Within GGA-PBEsol, ordered Mg0.5Cd0.5Te (space group #31) is found to have an atomic volume of 34 Å³/atom.
A neutral Al-on-Ti antisite in D019 TiAl3 (supercell size: 48 atoms, chemical potential limit: Ti-rich) was studied in GGA-PBEsol, where its defect formation enthalpy ΔH_f equals 1.8 eV.
Within PBEsol+DMFT, Mg2MnSe3 (space group Imm2) (remark: not the ground state) is found to have a maximum PM-phase persistent d-shell moment of 4.836 μ_B and a maximum instantaneous local moment of a d shell of 4.853 μ_B.
A (010) slab of ordered In0.25Al0.75As0.25Sb0.75 (space group #8) (8.7 Å thick film) was studied in HSE, where its calculated energy band gap equals 1.4 eV.
The neutral Hf vacancy in Hf6In2N (space group #225) (supercell of 36 atoms) was studied in HLE17, where its density of electronic states g(E) within roughly 0.4 eV on either side of the Fermi level equals 0.866 states/eV per atom.
A neutral Al vacancy (site 2 of 2) in InAl3N4 (space group Amm2) (32-atom cell) was studied in r²SCAN, where its average outward breathing displacement of the defect's nearest neighbours equals 0.332 Å and its displacement d_max of the most displaced host atom equals 0.348 Å.
A neutral Si-on-Ni antisite in Hf2NiSi3 (space group #69) (36-atom simulation cell, with respect to the elemental phases) was studied in r²SCAN+rVV10, where its defect formation enthalpy ΔH_f equals 3.4 eV.
A (100) slab of FrAgS (space group #63) (10.7 Å thick film) was studied in HSE, where its calculated lowest direct band-gap energy E_dir equals 2.622 eV.
The neutral Ga vacancy (site 5 of 6) in Ga6N2PAs3 (space group #1) (supercell of 24 atoms) was studied in GGA-PBEsol, where its density of electronic states g(E) within roughly 0.4 eV on either side of the Fermi level equals 0.247 states/eV per atom.
Within SG4, Cu3Au3Ag2In6Sn2 (space group #42) (remark: doubtful: it includes the strain energy of another functional's geometry) is found to have an enthalpy of mixing ΔH_mix from the Pmm2 end members Au3AgIn3Sn and Cu3AgIn3Sn of 11.59 meV atom⁻¹.
Within HSE, YIr4B4 (space group #86) is found to have a density of electronic states g(E) within roughly 0.4 eV on either side of the Fermi level of 0.214 states/eV per atom.
The (11-20) surface of Al4P2AsSb (space group P3m1) (4.0 Å film) was studied in GGA-PBEsol, where its ionization potential (IP) equals 5.7 eV.
A N atom occupying an O lattice site (site 2 of 5) in Y3WO7 (space group #20) (1 of 28 replaced) was studied in r²SCAN, where its lattice constant a equals 7.492 Å, its lattice parameter b equals 10.42 Å, its length of lattice vector c equals 7.436 Å, its mean distance between the dopant and its 2 nearest neighbours equals 1.863 Å and its volumetric strain based on volume per atom equals -0.407 %.
Within r²SCAN+rVV10, a Ti atom occupying a Fe lattice site in Heusler FeCo2Ge (1 of 8 replaced) is found to have a density of electronic states g(E) within roughly 0.4 eV on either side of the Fermi level of 0.245 states/eV per atom, a spin polarization near E_F of 49.70 %, a total spin magnetic moment of the cell of 44 μ_B and a highest spin magnetic moment among all atomic sites of 3.136 μ_B.
The neutral La vacancy in LaNi4Au (space group #187) (supercell of 36 atoms) was studied in BEEF-vdW, where its spin polarization near E_F equals -34.10 %, its total spin magnetic moment of the cell equals 6.726 μ_B and its highest spin magnetic moment among all atomic sites equals 0.379 μ_B.
A (100) slab of Pt4Ni3Sn (space group #139) (5.8 Å thick film) was studied in GGA-PBEsol, where its surface energy σ equals 2.1 J/m².